Calculated properties

SrZnSn (P63/mmc)
functional: DFT (r2SCAN)
450 nm reflectance: 38 %
550 nm reflectance: 54 %
633 nm reflectance: 57 %
650 nm reflectance: 58 %